First-principles data

According to PET-OMat-S (machine-learned potential), a neutral Sr vacancy in SrMgAgAl2 [Imm2] (25-atom cell, from the pure elements) has a formation energy of 2.7 eV. At the HSE06 level, a neutral fluorine monovacancy (VF) (2-fold site) in GaNi2AgF8 [#65] (24-atom supercell, elemental reference states) (remark: doubtful: it includes the strain energy of another functional's geometry) shows a formation energy of 4.4 eV. According to r2SCAN+D3(BJ), a neutral selenium-on-sulfur antisite defect (SeS) (site 1 of 2) in Sn4TiS2Se8 [#156] (60-atom supercell, elemental reference states) (remark: doubtful: the cells may differ in a second way, such as a distortion that only some of them made, so their differences needn't come from the stated change) has a formation energy of 0.2 eV. At the r2SCAN+SOC level, a neutral silver monovacancy (VAg) in Ag2MgBa3 [#123] (24-atom supercell, elemental reference states) shows a formation energy of 0.5 eV. At the MACE-MPA-0 (machine-learned potential) level, a neutral phosphorus-on-mercury antisite defect (PHg) in HgAgPS4 [#7] (28-atom supercell, elemental reference states) shows a formation energy of 1.5 eV. At the r2SCAN+SOC level, a neutral aluminum-on-iridium antisite defect (AlIr) (8-fold site) in Al4Ir5Ta [#123] (40-atom supercell, elemental reference states) (remark: doubtful: it includes the strain energy of another functional's geometry) shows a formation energy of 2.4 eV. At the r2SCAN+rVV10 level, a neutral tellurium monovacancy (VTe) (site 3 of 3) in W3NbS5Te3 [#156] (36-atom supercell, elemental reference states) shows a formation energy of 1.3 eV. At the r2SCAN level, a neutral oxygen monovacancy (VO) (next to 2 Ti) in MnTi2Ba3O9 [#164] (45-atom supercell, elemental reference states) shows a formation energy of 3.6 eV. At the HSE06 level, a neutral Ag interstitial in AgInS2 [R3m] (28-atom cell, from the pure elements) (remark: doubtful: it includes the strain energy of another functional's geometry) shows a formation energy of 1.1 eV. According to HSE06, neutral interstitial gallium (Ga_i) in GaZn2AuBa [#107] (25-atom supercell, elemental reference states) (remark: doubtful: it includes the strain energy of another functional's geometry) has a formation energy of 1.0 eV. According to HSE06, a neutral selenium monovacancy (VSe) (next to 3 Ba, 2 Pb and 1 Sr) in PbSrBa2Se4 [#10] (32-atom supercell, elemental reference states) (remark: doubtful: it includes the strain energy of another functional's geometry) has a formation energy of 3.9 eV. According to PET-OMat-S (machine-learned potential), a neutral Zn vacancy in Au6ZnGa [C2/m] (32-atom cell, from the pure elements) has a formation energy of 0.3 eV. According to HSE06, a neutral sulfur monovacancy (VS) in eldfellite (FeNaS2O8) (36-atom supercell, elemental reference states) (remark: not the ground state; doubtful: it includes the strain energy of another functional's geometry) has a formation energy of 9.3 eV. According to r2SCAN-L, a neutral palladium monovacancy (VPd) in PdTa2Se6 [#12] (45-atom supercell, elemental reference states) (remark: doubtful: it includes the strain energy of another functional's geometry) has a formation energy of 1.9 eV. At the PBEsol level, a neutral lanthanum-on-calcium antisite defect (LaCa) (site 1 of 2) in LaMg4Ca3 [#123] (32-atom supercell, elemental reference states) shows a formation energy of 0.0 eV. According to r2SCAN+SOC, a neutral Au vacancy in NiAu3As8 [R-3] (24-atom cell, from the pure elements) (remark: doubtful: it includes the strain energy of another functional's geometry) has a formation energy of 1.7 eV. According to PBEsol, a neutral titanium monovacancy (VTi) (site 3 of 3) in Ni2Pt3Ti5Ge5 [#5] (30-atom supercell, elemental reference states) has a formation energy of 4.2 eV. According to rev-vdW-DF2, neutral interstitial phosphorus (P_i) in In3P2Sb [#156] (48-atom supercell, elemental reference states) (remark: doubtful: it includes the strain energy of another functional's geometry) has a formation energy of 2.3 eV. According to PET-OMat-S (machine-learned potential), a neutral phosphorus-on-magnesium antisite defect (PMg) in IrMgP [#62] (24-atom supercell, elemental reference states) has a formation energy of 1.9 eV. According to PBEsol, a neutral H interstitial in ScGaO3 [P63/mmc] (30-atom cell, from the pure elements) has a formation energy of 1.0 eV. At the HSE06 level, a neutral oxygen monovacancy (VO) (site 2 of 4) in Ti3GeO8 [#115] (48-atom supercell, elemental reference states) (remark: doubtful: it includes the strain energy of another functional's geometry) shows a formation energy of 5.6 eV. At the r2SCAN level, a neutral Zn vacancy (next to 2 S and 2 Se) in Cd3Zn3S4Se2 [P-4m2] (24-atom cell, from the pure elements) shows a formation energy of 4.2 eV. At the PET-OMat-S (machine-learned potential) level, a neutral iridium monovacancy (VIr) (site 2 of 2) in Ir3Mn [#139] (in the manganese-rich limit, using a cell of 32 atoms) shows a formation energy of 2.1 eV. At the PET-OMat-S (machine-learned potential) level, a neutral palladium-on-aluminum antisite defect (PdAl) in AlGaCu2Pd2Zr2 [#115] (32-atom supercell, elemental reference states) shows a formation energy of 0.6 eV. At the MACE-MPA-0 (machine-learned potential) level, a neutral yttrium monovacancy (VY) (14-fold site) in In4ScY3 [#123] (32-atom supercell, elemental reference states) shows a formation energy of 1.5 eV. According to PET-OMat-S (machine-learned potential), a neutral titanium-on-tellurium antisite defect (TiTe) (site 6 of 7) in TiZr3SeTe7 [#156] (36-atom supercell, elemental reference states) (remark: doubtful: it includes the strain energy of another functional's geometry) has a formation energy of 2.8 eV. At the BLYP level, a neutral Si-on-Ni antisite in IrNiSi [P4/nmm] (24-atom cell, from the pure elements) (remark: doubtful: it includes the strain energy of another functional's geometry) shows a formation energy of 1.0 eV. At the r2SCAN level, a neutral niobium monovacancy (VNb) (9-fold site) in IrRu5Nb4 [#2] (30-atom supercell, elemental reference states) shows a formation energy of 3.3 eV. At the AM05 level, a neutral aluminum monovacancy (VAl) (site 2 of 3) in Al3GaInP5 [#1] (40-atom supercell, elemental reference states) (remark: doubtful: it includes the strain energy of another functional's geometry) shows a formation energy of 5.0 eV. At the HSE06 level, a neutral niobium monovacancy (v_Nb) in Ru2VNb [#123] (32-atom supercell, elemental reference states) (remark: doubtful: it includes the strain energy of another functional's geometry) shows a formation energy of 2.7 eV. At the LDA level, a neutral lanthanum monovacancy (VLa) in LaHCl2 [#194] (32-atom supercell, elemental reference states) (remark: doubtful: it includes the strain energy of another functional's geometry) shows a formation energy of 8.4 eV. At the PET-OMat-S (machine-learned potential) level, a neutral indium-on-silver antisite defect (InAg) (site 2 of 5) in SnInAg14 [#123] (32-atom supercell, elemental reference states) shows a formation energy of -0.2 eV.